titanium silicide (Ti2Si) (P-62m, #189) was studied in r2SCAN, where its bulk elastic modulus equals 147 GPa.
Within r2SCAN, zirconium nitride (Zr15N16) (P-1, #2) is found to have a bulk elastic modulus of 247 GPa.